## copper gold antimonide (CuAu3Sb8) in C2/m
DFT (PBEsol) results
bulk modulus: 82 GPa

## NiSn intermetallic in P63/mmc, -0.75% [0001] uniaxial strain
r2SCAN meta-GGA results
lowest optical phonon at the zone centre (negative if imaginary): 135.8 cm⁻¹

## Ba6BiSb2Br3 in C2/m
DD-RSH-CAM results
calculated band gap: 1.81 eV

## MgVO2 in C2/m
WC results
largest spin moment on one atom: 1.933 μB

## titanium aluminum arsenide (Ti6Al2As) in P-62m
OFR2 results
volume: 16.4 Å³/atom

## potassium chromium oxide (KCrO2) in Cmcm
HSE06 hybrid DFT results
calculated band gap: 4.80 eV

## VW2C2 in Immm
DFT (PBEsol) results
lowest optical phonon at the zone centre (negative if imaginary): 144.7 cm⁻¹

## CdAt2 in P42/nmc
HSE06+D3 results
calculated band gap: 2.15 eV